Calculated properties

compound & symmetry & functional & result \\
\hline
CaRuZn & Imma & DFT (r2SCAN) & principal component of the electric field gradient at the calcium site -1.81 ×10²¹ V/m²; calcium electric field gradient (EFG) asymmetry parameter 0.52; magnitude of C$_Q$(Ca) 1.79 MHz; highest pure quadrupole resonance frequency of calcium 0.372 MHz; principal component of the electric field gradient at the ruthenium site 8.04 ×10²¹ V/m²; ruthenium electric field gradient (EFG) asymmetry parameter 0.27 \\
La$_3$Pt$_4$In$_4$ & Immm & DFT (r2SCAN) & principal component of the electric field gradient at the indium site -8.09 ×10²¹ V/m²; indium electric field gradient (EFG) asymmetry parameter 0.06; magnitude of C$_Q$(In) 151 MHz; highest pure quadrupole resonance frequency of indium 25.2 MHz \\